With vdW-DF-cx, we obtain for the (110) surface of FePtNi2 [Pmmm] (4.1 Å film) a work function of 5.04 eV.